Within r2SCAN meta-GGA, GdZnSbO (space group P4/nmm) is found to have an occupation n_5s per Sb atom of 1.7, an occupied Sb 5s band centre relative to the VBM of -9.70 eV, an occupation n_5p per Sb atom of 4.4, an occupied Sb 5p band centre relative to the VBM of -2.92 eV, an occupation n_2p per O atom of 4.8 and an occupied O 2p band centre relative to the VBM of -4.91 eV.

NbGe (space group P2<sub>1</sub>3) was studied in r2SCAN meta-GGA, where its occupation n_4d per Nb atom equals 4.3, its normalized first moment of the occupied Nb 4d projected density of states about E<sub>F</sub> equals -2.15 eV, its occupation n_4s per Ge atom equals 1.3, its normalized first moment of the occupied Ge 4s projected density of states about E<sub>F</sub> equals -8.69 eV, its occupation n_4p per Ge atom equals 2.7 and its normalized first moment of the occupied Ge 4p projected density of states about E<sub>F</sub> equals -2.97 eV.

CHAgO2 (space group Pccn) was studied in r2SCAN+rVV10, where its occupation n_2p per O atom equals 4.7 and its occupied O 2p band centre relative to the VBM equals -4.81 eV.

Within r2SCAN meta-GGA, La<sub>4</sub>RhAg<sub>3</sub> (space group P4/mmm) is found to have an occupation n_5d per La atom of 2.2, a normalized first moment of the occupied La 5d projected density of states about E<sub>F</sub> of -1.89 eV, an occupation n_4f per La atom of 0.2, a normalized first moment of the occupied La 4f projected density of states about E<sub>F</sub> of -1.63 eV, an occupation n_4d per Rh atom of 8.4 and a normalized first moment of the occupied Rh 4d projected density of states about E<sub>F</sub> of -2.28 eV.

Within r2SCAN meta-GGA, CsTaCl<sub>2</sub>F<sub>4</sub> (space group P4<sub>2</sub>/mcm) is found to have an occupation n_5p per Cs atom of 6.0, an occupied Cs 5p band centre relative to the VBM of -5.14 eV, an occupation n_5d per Ta atom of 2.2, an occupied Ta 5d band centre relative to the VBM of -3.59 eV, an occupation n_3p per Cl atom of 5.4 and an occupied Cl 3p band centre relative to the VBM of -0.66 eV.

PbPa2MoO8 (space group Cmmm) was studied in r2SCAN meta-GGA, where its occupation n_5f per Pa atom equals 1.5, its occupied Pa 5f band centre relative to the VBM equals -3.74 eV, its occupation n_4d per Mo atom equals 3.7, its occupied Mo 4d band centre relative to the VBM equals -3.42 eV, its occupation n_2p per O atom equals 4.7 and its occupied O 2p band centre relative to the VBM equals -4.17 eV.

Within r2SCAN meta-GGA, Sr<sub>2</sub>NiZn<sub>2</sub>As<sub>3</sub> (space group P6<sub>3</sub>/mmc) is found to have an occupation n_4p per As atom of 4.7 and a normalized first moment of the occupied As 4p projected density of states about E<sub>F</sub> of -2.60 eV.

V<sub>14</sub>MoRu (space group P4/mmm) was studied in r2SCAN meta-GGA, where its occupation n_3d per V atom equals 4.0, its normalized first moment of the occupied V 3d projected density of states about E<sub>F</sub> equals -1.42 eV, its occupation n_4d per Mo atom equals 5.5, its normalized first moment of the occupied Mo 4d projected density of states about E<sub>F</sub> equals -2.26 eV, its occupation n_4d per Ru atom equals 7.3 and its normalized first moment of the occupied Ru 4d projected density of states about E<sub>F</sub> equals -3.08 eV.

C<sub>6</sub>H<sub>19</sub>N<sub>4</sub>O<sub>7</sub>P (space group P2<sub>1</sub>) was studied in r2SCAN+rVV10, where its occupation n_2p per O atom equals 4.9, its occupied O 2p band centre relative to the VBM equals -2.85 eV, its occupation n_2p per N atom equals 4.0 and its occupied N 2p band centre relative to the VBM equals -5.23 eV.

Within r2SCAN meta-GGA, Sc<sub>2</sub>Co<sub>5</sub>AlB<sub>2</sub> (space group P4/mbm) is found to have an occupation n_2p per B atom of 2.7 and a normalized first moment of the occupied B 2p projected density of states about E<sub>F</sub> of -4.02 eV.

Within r2SCAN meta-GGA, AgGa<sub>3</sub> (space group Pmm2) is found to have an occupation n_4d per Ag atom of 9.8, a normalized first moment of the occupied Ag 4d projected density of states about E<sub>F</sub> of -5.35 eV, an occupation n_4s per Ga atom of 1.2, a normalized first moment of the occupied Ga 4s projected density of states about E<sub>F</sub> of -5.83 eV, an occupation n_4p per Ga atom of 2.0 and a normalized first moment of the occupied Ga 4p projected density of states about E<sub>F</sub> of -4.10 eV.

Within r2SCAN meta-GGA, Sc3Au4Ga2 (space group C2/m) is found to have an occupation n_4p per Ga atom of 2.7 and a normalized first moment of the occupied Ga 4p projected density of states about E<sub>F</sub> of -3.20 eV.

Y6ZnSb2 (space group P-62m) was studied in r2SCAN+rVV10, where its occupation n_4d per Y atom equals 2.2, its normalized first moment of the occupied Y 4d projected density of states about E<sub>F</sub> equals -1.73 eV, its occupation n_3d per Zn atom equals 9.9, its normalized first moment of the occupied Zn 3d projected density of states about E<sub>F</sub> equals -7.03 eV, its occupation n_5s per Sb atom equals 1.5 and its normalized first moment of the occupied Sb 5s projected density of states about E<sub>F</sub> equals -9.98 eV.

Within r2SCAN meta-GGA, UAs (uranium arsenide) (space group R-3m) is found to have an occupation n_6d per U atom of 2.4, an occupation n_5f per U atom of 3.0, a normalized first moment of the occupied U 5f projected density of states about E<sub>F</sub> of -0.55 eV, an occupation n_4s per As atom of 1.4, a normalized first moment of the occupied As 4s projected density of states about E<sub>F</sub> of -10.59 eV and an occupation n_4p per As atom of 3.5.

Sc<sub>3</sub>Zr<sub>2</sub>S<sub>8</sub> (space group C2/m) was studied in r2SCAN meta-GGA, where its occupation n_3d per Sc atom equals 1.6, its occupation n_4d per Zr atom equals 2.6, its occupation n_3p per S atom equals 4.7 and its normalized first moment of the occupied S 3p projected density of states about E<sub>F</sub> equals -3.77 eV.

Ba8V7O22 (space group C2/m) was studied in r2SCAN+U, where its occupation n_5p per Ba atom equals 5.9, its occupied Ba 5p band centre relative to the VBM equals -12.98 eV, its occupation n_3d per V atom equals 3.0, its occupied V 3d band centre relative to the VBM equals -4.44 eV, its occupation n_2p per O atom equals 5.0 and its occupied O 2p band centre relative to the VBM equals -4.53 eV.

C15H15N3O5Zn (space group P-1) was studied in r2SCAN+rVV10, where its occupation n_2p per N atom equals 3.7, its occupied N 2p band centre relative to the VBM equals -4.89 eV, its occupation n_1s per H atom equals 0.7, its occupied H 1s band centre relative to the VBM equals -5.47 eV, its occupation n_3d per Zn atom equals 10 and its occupied Zn 3d band centre relative to the VBM equals -4.08 eV.

LaAc3Al4O12 (space group R-3m) was studied in r2SCAN meta-GGA, where its occupation n_6d per Ac atom equals 1.1, its occupied Ac 6d band centre relative to the VBM equals -2.56 eV, its occupation n_5f per Ac atom equals 0.4, its occupied Ac 5f band centre relative to the VBM equals -2.22 eV, its occupation n_2p per O atom equals 5.0 and its occupied O 2p band centre relative to the VBM equals -2.07 eV.

Within r2SCAN meta-GGA, ErS2 (space group P21/c) is found to have an occupation n_5d per Er atom of 1.9, an occupation n_3p per S atom of 4.5 and an occupied S 3p band centre relative to the VBM of -3.35 eV.

La<sub>2</sub>MnPd<sub>9</sub> (space group P4/mmm) was studied in r2SCAN meta-GGA, where its occupation n_5d per La atom equals 2.2, its normalized first moment of the occupied La 5d projected density of states about E<sub>F</sub> equals -2.94 eV, its occupation n_4f per La atom equals 0.3, its normalized first moment of the occupied La 4f projected density of states about E<sub>F</sub> equals -2.35 eV, its occupation n_3d per Mn atom equals 5.4 and its normalized first moment of the occupied Mn 3d projected density of states about E<sub>F</sub> equals -2.98 eV.

H-form phosphorus pentoxide was studied in r2SCAN+rVV10, where its occupation n_3p per P atom equals 1.2, its occupied P 3p band centre relative to the VBM equals -5.53 eV, its occupation n_2p per O atom equals 4.9 and its occupied O 2p band centre relative to the VBM equals -2.64 eV.

Within r2SCAN meta-GGA, K2CaCeF8 (space group I-4m2) is found to have an occupation n_2p per F atom of 5.6 and an occupied F 2p band centre relative to the VBM of -1.15 eV.

Tl<sub>2</sub>TcBr<sub>2</sub>F<sub>4</sub> (space group C2/m) was studied in r2SCAN+rVV10, where its occupation n_6s per Tl atom equals 1.9, its occupied Tl 6s band centre relative to the VBM equals -3.12 eV, its occupation n_6p per Tl atom equals 0.5, its occupied Tl 6p band centre relative to the VBM equals -3.23 eV, its occupation n_4d per Tc atom equals 4.8 and its occupied Tc 4d band centre relative to the VBM equals -3.18 eV.

Within r2SCAN+rVV10, K<sub>2</sub>MgI<sub>4</sub> (space group P2<sub>1</sub>/m) is found to have an occupation n_3p per K atom of 6.0, an occupied K 3p band centre relative to the VBM of -12.74 eV, an occupation n_5p per I atom of 5.7 and an occupied I 5p band centre relative to the VBM of -1.06 eV.